{"formula": "ZnCdGaNO2", "sg": "No. 4", "xc": "DFT-r2SCAN", "formation energy per atom [eV per atom]": -1.17}
{"formula": "RbAsO2 (rubidium metaarsenite)", "sg": "No. 57", "case": "neutral missing As atom, 32-atom cell, from the pure elements", "xc": "DFT-PBEsol", "E_form [eV]": 5.83}
{"formula": "CaCo2Si2N", "sg": "No. 139", "case": "(1 0 0) surface, 3.7 Å film", "xc": "DFT-r2SCAN", "remark": "doubtful", "spin polarisation of the electronic states near the Fermi level [%]": -14.91}
{"formula": "Al3PAs2", "sg": "No. 44", "case": "(0 1 0) surface, 6.0 Å film", "xc": "DFT (LDA)", "E_vac − E_VBM [eV]": 5.73}
{"formula": "Ta3NiS6", "sg": "P6322", "case": "Mn substituting for Ni, 1 in 4", "xc": "vdW-DF2", "average DOS within approximately ±0.4 eV of the Fermi level [states/eV per atom]": 0.467, "spin polarisation of the electronic states near the Fermi level [%]": 2.10}
{"formula": "VMoN2", "sg": "P-6m2", "case": "(11-20) surface, 7.0 Å film", "xc": "DFT-HSE06", "work function φ [eV]": 4.66}
{"formula": "Mg3Pd2Ag3", "sg": "No. 189", "xc": "DFT-HSE06", "calculated VBM–CBM gap [eV]": 0.00}
{"formula": "In8Te2Se3S3", "sg": "No. 8", "xc": "MS1", "remark": "doubtful: it includes the strain energy of another functional's geometry", "formation energy per atom [eV per atom]": -0.47}
{"formula": "TiV4Cr", "sg": "C2/m", "xc": "DFT-r2SCAN", "lattice parameter a [Å]": 4.262, "unit-cell parameter b [Å]": 4.120, "cell parameter along the c axis [Å]": 9.245, "theoretical density [g/cm^3]": 6.216, "⟨dNN⟩ [Å]": 2.524, "β (conventional cell) [deg]": 91.99}
{"formula": "In2GaAlTe4", "sg": "I-42m", "case": "(100) surface, 16.6 Å film", "xc": "DFT-PBEsol", "work function φ [eV]": 4.77}
{"formula": "Pt4NiAl4Co", "sg": "No. 38", "xc": "r2SCAN+rVV10", "mean atomic volume [Å³/atom]": 13.6}
{"formula": "LuYO4", "sg": "No. 8", "case": "(0 1 0) surface, 3.6 Å film", "xc": "DFT-PBEsol", "electron affinity [eV]": 1.98}
{"formula": "BaIrNiAs2", "sg": "No. 119", "xc": "DFT-PBEsol", "remark": "without LO-TO splitting", "highest Γ-point phonon frequency [cm⁻¹]": 244}
{"formula": "Ni2SnO4", "sg": "Fd-3m", "xc": "rSCAN", "net magnetization [μB/atom]": 0.57}
{"formula": "Rh3Sn", "sg": "No. 221", "xc": "DFT-PBEsol", "average DOS within approximately ±0.2 eV of the Fermi level [states/eV per atom]": 1.075, "mean Fermi velocity ⟨vF⟩ [10⁵ m/s]": 3.196, "VRH shear modulus G [GPa]": 70.98, "Young's modulus (Voigt–Reuss–Hill average) [GPa]": 193.2, "second-order elastic constant C11 [GPa]": 271.3, "second-order elastic constant C12 [GPa]": 211.7}
{"formula": "InAlAsSb", "sg": "No. 115", "case": "neutral Sb antisite on the Al site, 32-atom cell", "xc": "DFT-PBEsol", "remark": "doubtful", "cell spin magnetic moment [μB]": 0.363, "max. atomic spin moment ms [μB]": 0.048}
{"formula": "K2TeI4", "sg": "No. 139", "xc": "TM", "formation energy per atom [eV per atom]": -1.09}
{"formula": "Ga2Se2S3", "sg": "No. 8", "xc": "LC-ωPBE", "remark": "doubtful: it includes the strain energy of another functional's geometry", "Ga2Se5–Ga2S5 mixing energy (I4/m endmembers as reference) [meV/atom]": -93.85}
{"formula": "MgSc2HfN4", "sg": "P2/m", "case": "neutral Sc vacancy (site 2 of 2), 32-atom cell, from the pure elements", "xc": "SevenNet-l3i5 (machine-learned potential)", "E_form [eV]": 8.30}
{"formula": "Cs2K2SnGeF12", "sg": "No. 5", "xc": "DFT (LDA)", "remark": "doubtful: it includes the strain energy of another functional's geometry", "CsKSnF6–CsKGeF6 mixing energy (P312 endmembers as reference) [meV/atom]": 0.843}
{"formula": "Ta2GaC MAX phase", "sg": "No. 194", "case": "Ga-site Pb, 1 in 8", "xc": "DFT-HSE06", "average DOS within approximately ±0.4 eV of the Fermi level [states/eV per atom]": 0.305}
{"formula": "SrTiF6 (strontium hexafluorotitanate)", "sg": "No. 166", "case": "(11-20) surface, 14.3 Å film", "xc": "DFT-PBEsol", "remark": "doubtful: this method may have relaxed the cell to another structure than the given one", "E_vac − E_VBM [eV]": 9.46}
{"formula": "MoO3-II", "sg": "P21/m", "case": "P substituting for Mo, 12.5% P", "xc": "vdW-DF-cx", "cell spin magnetic moment [μB]": 1, "max. atomic spin moment ms [μB]": 0.588}
{"formula": "VW", "sg": "Pm-3m", "case": "Ti substituting for V, 1 in 16", "xc": "DFT-r2SCAN", "average DOS within approximately ±0.4 eV of the Fermi level [states/eV per atom]": 0.926}